DFT results

Crystal	Space group	Method	Result
zinc-blende BeS	F-43m	DFT-r2SCAN	vibrational contribution to the free energy at 50 K 75 meV/atom; vibrational contribution to the free energy at 100 K 75 meV/atom; vibrational contribution to the free energy at 200 K 69 meV/atom; vibrational contribution to the free energy at 298 K 57 meV/atom; vibrational contribution to the free energy at 600 K -13 meV/atom; vibrational contribution to the free energy at 1000 K -162 meV/atom
Ca2VN3	C2/c	DFT-r2SCAN	average on-site IFC (Ca) 114 N/m; average on-site IFC (V) 640 N/m; average on-site IFC (N) 232 N/m